PdRu3Zr2Si2Ge (space group #38) | HSE06 | atomic volume 15.3 Å^3/atom
Al2In2PSb3 (space group #115) | PET-OMat-S (machine-learned potential) | K_0 48 GPa
Ag4PbBi (space group F-43m) | SevenNet-l3i5 (machine-learned potential) | modulus of rigidity (Hill average) 11.32 GPa | polycrystalline Young's modulus (Hill) 32.10 GPa | elastic tensor component C11 76.65 GPa | elastic tensor component C12 59.26 GPa | elastic tensor component C44 13.51 GPa | ν_H 0.418
HfS2 (space group Pa-3) | r2SCAN+D3(BJ) | ΔE relative to Fd-3m 258.6 meV atom⁻¹
Mg3Sc2Co2 intermetallic (space group #12) | MACE-MPA-0 (machine-learned potential) (remark: without LO-TO splitting) | maximum zone-center phonon frequency (no LO-TO splitting) 269 cm-1
Ta5WV4 (space group P4/mmm) | PBEsol | lowest optical phonon frequency at Γ (imaginary shown as negative) 35.84 cm-1
cadmium oxide (space group #221) | HSE06 | DOS near E_F (about ±0.2 eV) 0.181 states/eV per atom | mean Fermi velocity ⟨v_F⟩ 1.399 10⁵ m/s
Se (space group Cmme), at 3 GPa | r2SCAN+D3(BJ) | maximum first-shell Se–neighbour separation r_max 2.151 angstrom | change in cell volume -13.21 %
VPtAl intermetallic (space group #194) | PBEsol | atomic volume 14.1 Å^3/atom
Mo2VSi3C6 (space group #156), uniaxial strain ∥ [1-100]: +2% | HSE06 | DOS near E_F (about ±0.4 eV) 0.200 states/eV per atom
SrPdSb (strontium palladium antimonide) (space group #194) | r²SCAN | DOS near E_F (about ±0.2 eV) 0.823 states/eV per atom | modulus of rigidity (Hill average) 20.94 GPa | polycrystalline Young's modulus (Hill) 56.22 GPa | elastic tensor component C11 113.1 GPa | elastic tensor component C12 83.60 GPa | elastic tensor component C13 31.98 GPa
C3H9ClSi (space group #11), pressure: 1 GPa | HSE06+BSE | binding energy of the lowest zero-momentum exciton 1.546 eV | lowest optically allowed excitonic transition energy 6.448 eV | real part of the complex refractive index at 589 nm with excitonic effects 1.719
C3S8 (space group #2), pressure: 2 GPa | MACE-MPA-0+D3(BJ) (machine-learned potential) | lowest optical phonon frequency at Γ (imaginary shown as negative) 43.05 cm-1
CdFeIr2 intermetallic (space group #225) | PBEsol | DOS near E_F (about ±0.2 eV) 0.475 states/eV per atom | mean Fermi velocity ⟨v_F⟩ 4.528 10⁵ m/s | DOS spin polarization near E_F 63.26 % | modulus of rigidity (Hill average) 63.56 GPa | polycrystalline Young's modulus (Hill) 174.7 GPa | elastic tensor component C11 267.3 GPa
Mg2ScIn3 intermetallic (space group #65) | MACE-MPA-0 (machine-learned potential) | K_0 52 GPa
Mo3MnSe8 (molybdenum manganese selenide) (space group #166), keeping the Cr3MnSe8 lattice | r2SCAN+rVV10 | magnetic moment 0.45 μB per atom